Computed values

At the PET-OMat-S (machine-learned potential) level, the (10-10) surface of hexagonal CrIr2 in P-62m, hexagonal (18.5 Å thick) shows a surface formation energy of 2.57 J/m2.